DFT results

Calculations on the (001) surface of La2Ni2Zn3Al (Cm) (ending in half a plane of Zn over La and, on the other side, ending in half a plane of Zn over Zn and LaNi) with r²SCAN yield an average surface energy of 1.29 J/m2 and an average isotropic surface stress (positive = tensile) of 0.8 N/m.

With r²SCAN, we obtain for Ga$_{2}$Sc$_{6}$CO(101) (P4/mmm) (top layer ScGa, then Sc$_{2}$C and, on the other side, top layer Sc$_{2}$O, then ScGa) an average surface energy of 1.67 J/m2 and an average isotropic surface stress (positive = tensile) of 1.3 N/m.

Calculations on ordered Ge$_{0.3125}$Si$_{0.6875}$(112) (Cm) (top layer Ge$_{3}$Si$_{5}$, then Ge$_{2}$Si$_{6}$ and, on the other side, top layer Ge$_{2}$Si$_{6}$, then Ge$_{3}$Si$_{5}$) with r²SCAN yield an average surface energy of 1.49 J/m2 and an average isotropic surface stress (positive = tensile) of 0.4 N/m.

Calculations on GaTi$_{3}$C(001) (Cmcm) (top layer TiGa, then Ti and, on the other side, top layer Ti, then C) with r²SCAN yield an average surface energy of 2.28 J/m2 and an average isotropic surface stress (positive = tensile) of 2.5 N/m.

With r2SCAN+rVV10, we obtain for Bi$_{3}$Sr$_{7}$O$_{2}$(001) (I4/mmm) (top layer SrBi, then O and, on the other side, top layer O, then 2 Sr) an average surface energy of 0.46 J/m2 and an average isotropic surface stress (positive = tensile) of 0.9 N/m.

With r²SCAN, we obtain for Ir$_{6}$YGe$_{3}$Si(20$\bar{2}$1) (P$\bar{6}$m2) (top layer IrSi, then 3 Ir and, on the other side, top layer Ge, then 2 Ge) an average surface energy of 1.82 J/m2 and an average isotropic surface stress (positive = tensile) of 2.7 N/m.

Calculations on Cu$_{4}$CaP$_{2}$(110) (P4$_{2}$/mnm) (top layer 2 Cu, then 2 Cu and P and, on the other side, top layer Ca$_{2}$P$_{2}$, then 2 Cu) with r²SCAN yield an average surface energy of 1.15 J/m2 and an average isotropic surface stress (positive = tensile) of 1.3 N/m.

With r²SCAN, we obtain for Al$_{2}$Ta$_{3}$C(111) (P4$_{1}$32) (top layer Ta (out of Ta$_{3}$C), then Al and, on the other side, top layer Ta$_{2}$C (out of Ta$_{3}$C), then Al) an average surface energy of 2.71 J/m2 and an average isotropic surface stress (positive = tensile) of 2.0 N/m.